Al3InP4S12Se4 [P1]
functional: rVV10
hole effective mass m_h* harmonically averaged over directions: 0.947 m_0

NbAg7 [Fm-3m]
functional: DFT (PBEsol)
computed bandgap: 0.00 eV

ScHfIrCo [F-43m]
functional: DFT (PBEsol)
a: 6.336 Å
calculated density: 12.39 g cm⁻³
mean nearest-neighbour distance: 2.744 Å
minimum first-shell distance around Co: 2.744 Å
longest Co–X distance (X = first-shell neighbor): 2.744 Å

HgZn₆S₇ [R3m]
functional: DFT (PBEsol)
E_form: -0.71 eV atom⁻¹